C₂Ta₂TiV (No. 6) was studied in optB88-vdW, where its atomic volume equals 12.9 Å³ per atom.
Within GGA-PBE, ordered Mg₀.₅Hg₀.₅Te (No. 156) is found to have an atomic volume of 36.0 Å³ per atom.
AlCoNbPt (No. 47) was studied in GGA-PBEsol, where its atomic volume equals 14.1 Å³ per atom.
HgZnSe2 (P63mc) was studied in PET-OMat-S (machine-learned potential), where its atomic volume equals 27.1 Å³ per atom.